Relaxed structures from a DFT study of a single Al adatom at an A step (with a square microfacet), with Bi in every second site of its edge, of Al(111)

They can include metastable forms and reference structures, such as a clean host or a free molecule. Learned potentials proposed many of the starting structures, and made any amorphous part.

A clean slab (Al78Bi2), relaxed in r2SCAN+rVV10 with the first 40 atoms held:
80
Lattice="11.284 0 0 0 11.6313 0 0 0 24.7" pbc="T T F"
Al 0 1.368 2
Al 2.821 1.368 2
Al 5.642 1.368 2
Al 8.463 1.368 2
Al 1.411 10.605 2.484
Al 4.231 10.605 2.484
Al 7.053 10.605 2.484
Al 9.874 10.605 2.484
Al 0 8.21 2.968
Al 2.821 8.21 2.968
Al 5.642 8.21 2.968
Al 8.463 8.21 2.968
Al 1.411 5.816 3.451
Al 4.231 5.816 3.451
Al 7.053 5.816 3.451
Al 9.874 5.816 3.451
Al 0 3.421 3.935
Al 2.821 3.421 3.935
Al 5.642 3.421 3.935
Al 8.463 3.421 3.935
Al 1.411 1.026 4.419
Al 4.231 1.026 4.419
Al 7.053 1.026 4.419
Al 9.874 1.026 4.419
Al 0 10.263 4.903
Al 2.821 10.263 4.903
Al 5.642 10.263 4.903
Al 8.463 10.263 4.903
Al 1.411 7.868 5.387
Al 4.231 7.868 5.387
Al 7.053 7.868 5.387
Al 9.874 7.868 5.387
Al 0 5.473 5.87
Al 2.821 5.473 5.87
Al 5.642 5.473 5.87
Al 8.463 5.473 5.87
Al 1.411 3.079 6.354
Al 4.231 3.079 6.354
Al 7.053 3.079 6.354
Al 9.874 3.079 6.354
Al 2.827 0.688 6.865
Al 5.636 0.688 6.865
Al 8.469 0.688 6.865
Al 11.278 0.688 6.865
Al 1.411 9.934 7.333
Al 4.231 9.945 7.334
Al 7.053 9.934 7.333
Al 9.874 9.945 7.334
Al 2.826 7.54 7.8
Al 5.637 7.54 7.8
Al 8.468 7.54 7.8
Al 11.279 7.54 7.8
Al 1.411 5.147 8.236
Al 7.053 5.147 8.236
Al 4.231 5.135 8.265
Al 9.874 5.135 8.265
Al 2.835 2.74 8.752
Al 5.628 2.74 8.752
Al 8.477 2.74 8.752
Al 11.27 2.74 8.752
Al 1.411 0.327 9.388
Al 7.053 0.327 9.388
Al 4.231 0.37 9.419
Al 9.874 0.37 9.419
Al 2.829 9.585 9.796
Al 5.634 9.585 9.796
Al 8.471 9.585 9.796
Al 11.276 9.585 9.796
Al 1.411 7.228 10.236
Al 7.053 7.228 10.236
Al 4.231 7.214 10.252
Al 9.874 7.214 10.252
Al 0.022 4.858 10.646
Al 2.799 4.858 10.646
Al 5.664 4.858 10.646
Al 8.441 4.858 10.646
Al 1.411 2.49 11.108
Al 7.053 2.49 11.108
Bi 4.231 2.478 11.812
Bi 9.874 2.478 11.812

A clean slab (Al78Bi2), relaxed in PBEsol with the first 40 atoms held:
80
Lattice="11.3542 0 0 0 11.7036 0 0 0 24.8536" pbc="T T F"
Al 0 1.377 2.012
Al 2.839 1.377 2.012
Al 5.677 1.377 2.012
Al 8.516 1.377 2.012
Al 1.419 10.671 2.499
Al 4.258 10.671 2.499
Al 7.096 10.671 2.499
Al 9.935 10.671 2.499
Al 0 8.261 2.986
Al 2.839 8.261 2.986
Al 5.677 8.261 2.986
Al 8.516 8.261 2.986
Al 1.419 5.852 3.473
Al 4.258 5.852 3.473
Al 7.096 5.852 3.473
Al 9.935 5.852 3.473
Al 0 3.442 3.96
Al 2.839 3.442 3.96
Al 5.677 3.442 3.96
Al 8.516 3.442 3.96
Al 1.419 1.033 4.447
Al 4.258 1.033 4.447
Al 7.096 1.033 4.447
Al 9.935 1.033 4.447
Al 0 10.327 4.933
Al 2.839 10.327 4.933
Al 5.677 10.327 4.933
Al 8.516 10.327 4.933
Al 1.419 7.917 5.42
Al 4.258 7.917 5.42
Al 7.096 7.917 5.42
Al 9.935 7.917 5.42
Al 0 5.508 5.907
Al 2.839 5.508 5.907
Al 5.677 5.508 5.907
Al 8.516 5.508 5.907
Al 1.419 3.098 6.394
Al 4.258 3.098 6.394
Al 7.096 3.098 6.394
Al 9.935 3.098 6.394
Al 2.844 0.689 6.908
Al 5.671 0.689 6.908
Al 8.521 0.689 6.908
Al 11.349 0.689 6.908
Al 1.419 9.997 7.37
Al 4.258 10.003 7.369
Al 7.096 9.997 7.37
Al 9.935 10.003 7.369
Al 2.842 7.575 7.838
Al 5.673 7.575 7.838
Al 8.52 7.575 7.838
Al 11.35 7.575 7.838
Al 4.258 5.149 8.312
Al 9.935 5.149 8.312
Al 1.419 5.165 8.286
Al 7.096 5.165 8.286
Al 2.851 2.739 8.806
Al 5.665 2.739 8.806
Al 8.528 2.739 8.806
Al 11.342 2.739 8.806
Al 1.419 0.312 9.446
Al 7.096 0.312 9.446
Al 4.258 0.349 9.484
Al 9.935 0.349 9.484
Al 2.845 9.625 9.827
Al 5.671 9.625 9.827
Al 8.522 9.625 9.827
Al 11.348 9.625 9.827
Al 4.258 7.235 10.3
Al 9.935 7.235 10.3
Al 1.419 7.252 10.277
Al 7.096 7.252 10.277
Al 0.02 4.864 10.709
Al 2.818 4.864 10.709
Al 5.697 4.864 10.709
Al 8.495 4.864 10.709
Al 1.419 2.485 11.174
Al 7.096 2.485 11.174
Bi 4.258 2.402 11.789
Bi 9.935 2.402 11.789

A clean slab (Al78Bi2), relaxed in RPBE with the first 40 atoms held:
80
Lattice="11.4993 0 0 0 11.8532 0 0 0 25.1713" pbc="T T F"
Al 0 1.395 2.038
Al 2.875 1.395 2.038
Al 5.75 1.395 2.038
Al 8.625 1.395 2.038
Al 1.437 10.807 2.531
Al 4.312 10.807 2.531
Al 7.187 10.807 2.531
Al 10.062 10.807 2.531
Al 0 8.367 3.024
Al 2.875 8.367 3.024
Al 5.75 8.367 3.024
Al 8.625 8.367 3.024
Al 1.437 5.927 3.517
Al 4.312 5.927 3.517
Al 7.187 5.927 3.517
Al 10.062 5.927 3.517
Al 0 3.486 4.01
Al 2.875 3.486 4.01
Al 5.75 3.486 4.01
Al 8.625 3.486 4.01
Al 1.437 1.046 4.503
Al 4.312 1.046 4.503
Al 7.187 1.046 4.503
Al 10.062 1.046 4.503
Al 0 10.459 4.996
Al 2.875 10.459 4.996
Al 5.75 10.459 4.996
Al 8.625 10.459 4.996
Al 1.437 8.018 5.489
Al 4.312 8.018 5.489
Al 7.187 8.018 5.489
Al 10.062 8.018 5.489
Al 0 5.578 5.982
Al 2.875 5.578 5.982
Al 5.75 5.578 5.982
Al 8.625 5.578 5.982
Al 1.437 3.138 6.475
Al 4.312 3.138 6.475
Al 7.187 3.138 6.475
Al 10.062 3.138 6.475
Al 2.883 0.694 6.991
Al 5.742 0.694 6.991
Al 8.632 0.694 6.991
Al 11.492 0.694 6.991
Al 1.437 10.12 7.458
Al 4.312 10.133 7.46
Al 7.187 10.12 7.458
Al 10.062 10.133 7.46
Al 2.879 7.666 7.929
Al 5.745 7.666 7.929
Al 8.629 7.666 7.929
Al 11.495 7.666 7.929
Al 1.437 5.225 8.382
Al 4.312 5.205 8.414
Al 7.187 5.225 8.382
Al 10.062 5.205 8.414
Al 2.893 2.763 8.911
Al 5.731 2.763 8.911
Al 8.643 2.763 8.911
Al 11.481 2.763 8.911
Al 1.437 0.302 9.559
Al 7.187 0.302 9.559
Al 4.312 0.368 9.637
Al 10.062 0.368 9.637
Al 2.884 9.739 9.941
Al 5.741 9.739 9.941
Al 8.633 9.739 9.941
Al 11.49 9.739 9.941
Al 1.437 7.331 10.399
Al 4.312 7.312 10.42
Al 7.187 7.331 10.399
Al 10.062 7.312 10.42
Al 0.022 4.907 10.833
Al 2.853 4.907 10.833
Al 5.772 4.907 10.833
Al 8.602 4.907 10.833
Al 1.437 2.5 11.303
Al 7.187 2.5 11.303
Bi 4.312 2.462 12.041
Bi 10.062 2.462 12.041
